First-principles data

## 2H-WSe$_2$ (P63/mmc) substitutionally doped with chlorine to 5.0×10²⁰ cm⁻³ (1.56% of the selenium sites), bulk layered crystal, periodic array of neutral dopants, at the undoped r2SCAN+rVV10 lattice, no spin-orbit coupling
TASK on r²SCAN+rVV10 geometries results
remark: the same calculation in HSE06 missed its lab check; its carriers are neither clearly free nor bound
calculated ΔE$_g$ on doping (host-like band edges): -0.032 eV